Compound & Space group & Theory & Remark & ΔE$_f$ [eV per atom] \\
\hline
Co$_4$CuNi & P3m1 & SOGGA & doubtful: it includes the strain energy of another functional's geometry & 0.05 \\
O$_4$SiTi & P6$_3$mc & r²SCAN+rVV10 & - & -3.12 \\
Pb$_5$S$_3$Se$_2$ & C2/m & DFT-HSE06 & - & -0.58 \\
V4SeS3 & Pm & DFT-PBEsol & - & -0.93 \\
Ag$_{10}$MgSc & Imm2 & SevenNet-l3i5 (machine-learned potential) & - & -0.12 \\
Fe$_5$MnNi$_6$ & Cm & DFT-r2SCAN & - & -0.05 \\
Ag$_2$CaZn$_2$ & I4/mmm & PET-MAD-S 1.6 (machine-learned potential) & - & -0.21 \\
Al$_2$Cu$_2$STe$_3$ & C2 & DFT (LDA) & - & -0.43 \\